Computed values

Task: estimate the SevenNet-l3i5 (machine-learned potential) result for SnSi4C5 (P3m1).
Answer: lowest ω_opt(Γ) (< 0 if imaginary) 96.52 cm⁻¹

Task: estimate the revPBE+D3(BJ) result for InAlO3 (R32).
Answer: lowest ω_opt(Γ) (< 0 if imaginary) 141.6 cm⁻¹

Task: estimate the Tersoff (force field) result for Ge3Si (P3m1) (under biaxial strain of +2.4% in the (0001) plane, other dimensions fixed).
Answer: lowest ω_opt(Γ) (< 0 if imaginary) 77.21 cm⁻¹

Task: estimate the SevenNet-l3i5 (machine-learned potential) result for CoAu2CuSn4 (P2/m).
Answer: lowest ω_opt(Γ) (< 0 if imaginary) 36.30 cm⁻¹

Q: What does GGA-PBEsol give for a two-dimensional structure of WPI (keeping the WPBr lattice)?
A: The lowest ω_opt(Γ) (< 0 if imaginary) is 121.6 cm⁻¹.

Q: What does r2SCAN meta-GGA give for L12 Ni3Ge (Pm-3m)?
A: The lowest ω_opt(Γ) (< 0 if imaginary) is 171.8 cm⁻¹.

Task: estimate the GGA-PBEsol result for InPS4 (I-4) (under biaxial strain of +1.5% in the (100) plane, other dimensions fixed).
Answer: lowest ω_opt(Γ) (< 0 if imaginary) 75.45 cm⁻¹, orientationally averaged electronic relative permittivity εr,∞ 5.796 and static refractive index n(0) averaged over directions 2.408
As measured, unstrained InPS4 (I-4) has a refractive index of 2.3784 (at 577 nm, in the basal plane).

Q: What does PET-OMat-S (machine-learned potential) give for zinc-blende AlP (F-43m) (-3% biaxial strain in the (110) plane, other dimensions held)?
A: The lowest ω_opt(Γ) (< 0 if imaginary) is 455.8 cm⁻¹.